DFT results

formula & space group & system & experiment & method & remark & result \\
\hline
cadmium dolomite (C$_2$CdMgO$_6$) & - & Al-for-C substitution, site fraction 1/8 & - & HSE06@PBE & - & calculated widest gap in the density of states around E$_F$ 3.983 eV; calculated E$_{gap}$ (HOMO-LUMO) 0.791 eV; net μ$_{spin}$ per cell 1 μ_B; largest local spin magnetic moment μ$_{spin}$ 0.144 μ_B \\
CdPbSSe & R3m & neutral S monovacancy, supercell size: 28 atoms & - & DFT-PBEsol & - & calculated widest gap in the density of states around E$_F$ 0.339 eV; calculated E$_{gap}$ (HOMO-LUMO) 0.339 eV \\
LaO$_8$Ta$_2$Y & C2 & Nb-for-Ta substitution (site 2 of 2), site fraction 1/8 & - & PW91 & - & calculated widest gap in the density of states around E$_F$ 3.767 eV; calculated E$_{gap}$ (HOMO-LUMO) 3.767 eV \\
GeHfO$_8$Ti$_2$ & P2/m & N-for-O substitution (next to 1 Ge and 2 Ti), site fraction 1/16 & - & DFT-PBE & - & calculated widest gap in the density of states around E$_F$ 0.628 eV; calculated E$_{gap}$ (HOMO-LUMO) 0.628 eV \\
Ge$_2$HfO$_8$Zr & C2 & Sb-for-Ge substitution (site 2 of 2), site fraction 1/4 & - & DFT-PBEsol & doubtful: it relaxed to a cell whose proportions differ from the given one's by over 8% & calculated widest gap in the density of states around E$_F$ 2.113 eV; calculated E$_{gap}$ (HOMO-LUMO) 0.000 eV \\
Cs2Mg2Br3I3 & P-6m2 & neutral Cs vacancy (site 2 of 2), 30-atom cell & - & PW91 & doubtful: the moment doesn't fit the electron count, so bands are partly filled on this k-mesh & calculated widest gap in the density of states around E$_F$ 3.701 eV; calculated E$_{gap}$ (HOMO-LUMO) 0.000 eV \\
I$_3$PbTl & Cmcm & neutral I monovacancy (site 2 of 2), supercell size: 30 atoms & undoped I3PbTl (Cmcm): band gap 2.3 eV (indirect) & PBEsol0 & doubtful & calculated widest gap in the density of states around E$_F$ 1.435 eV \\
Ga$_4$NP$_3$ & P$\bar{4}$m2 & neutral P-on-N antisite, supercell size: 32 atoms & - & DFT-PBE & - & calculated widest gap in the density of states around E$_F$ 0.615 eV; calculated E$_{gap}$ (HOMO-LUMO) 0.615 eV \\